{"compound": "Si-terminated NbSi₂(101̄2) with an adlayer of (CH₃)₃CN", "system": "slab cell with a surface area of 2.05 nm²", "method": "rev-vdW-DF2", "remark": "not checked against measurements", "mean formation energy per adsorbate (3.9 per nm², against CH4(g), NH3(g) and H2(g)) [eV]": 2.14}
{"compound": "atomic iodine on the Si-terminated (011) face of PtSi (axes b < a < c)", "system": "slab cell with a surface area of 1.58 nm²", "method": "optB88-vdW//rev-vdW-DF2", "remark": "not checked against measurements; at best metastable in rev-vdW-DF2; lies above a mixture of thinner and denser layers in rev-vdW-DF2", "mean formation energy per adsorbate (8.2 per nm², against I2(g)) [eV]": -1.01}
{"compound": "Si-terminated HfSi(210) (unit cell with b < c < a) with an adsorbed layer of CN", "system": "slab cell with a surface area of 1.07 nm²", "method": "r2SCAN+rVV10//rev-vdW-DF2", "remark": "not checked against measurements; the surface itself rearranges", "mean formation energy per adsorbate (6.5 per nm², against CH4(g), NH3(g) and H2(g)) [eV]": 2.61}
{"compound": "Al-terminated Al₃Ta(110) with an adlayer of (CH₃)₃CN", "system": "slab cell with a surface area of 1.86 nm²", "method": "r2SCAN+rVV10//rev-vdW-DF2", "remark": "not checked against measurements", "mean formation energy per adsorbate (4.3 per nm², against CH4(g), NH3(g) and H2(g)) [eV]": 2.60}
{"compound": "an adlayer of atomic Ni on Al/Ni-terminated NiAl(110)", "system": "0.94 nm² cell", "method": "r2SCAN+rVV10//rev-vdW-DF2", "remark": "not checked against measurements; lies above a mixture of thinner and denser layers in rev-vdW-DF2; may include the slab's own magnetism", "mean formation energy per adsorbate (4.3 per nm², against Ni(s)) [eV]": 0.82, "mean formation energy per adsorbate (8.5 per nm², against Ni(s)) [eV]": 0.56, "mean formation energy per adsorbate (12.8 per nm², against Ni(s)) [eV]": 0.44}
{"compound": "an adlayer of EtCp on Ru(10-11)", "system": "0.93 nm² cell", "method": "RPBE//rev-vdW-DF2", "remark": "not checked against measurements", "mean formation energy per adsorbate (1.1 per nm², against CH4(g) and H2(g)) [eV]": 7.09, "mean formation energy per adsorbate (2.2 per nm², against CH4(g) and H2(g)) [eV]": 7.41, "mean formation energy per adsorbate (3.2 per nm², against CH4(g) and H2(g)) [eV]": 8.05}
{"compound": "an adlayer of Cp on Si-terminated C54-TiSi2(111)", "system": "1.82 nm² cell", "method": "RPBE//rev-vdW-DF2", "remark": "not checked against measurements; the surface itself rearranges; at best metastable in rev-vdW-DF2", "mean formation energy per adsorbate (5.5 per nm², against CH4(g) and H2(g)) [eV]": 7.81}
{"compound": "CH₃C(ads) on Co(0001)", "system": "slab cell with a surface area of 0.85 nm²", "method": "RPBE//rev-vdW-DF2", "remark": "not checked against measurements; a forced packing, past saturation", "mean formation energy per adsorbate (11.8 per nm², against CH4(g) and H2(g)) [eV]": 3.15, "mean formation energy per adsorbate (12.9 per nm², against CH4(g) and H2(g)) [eV]": 3.73}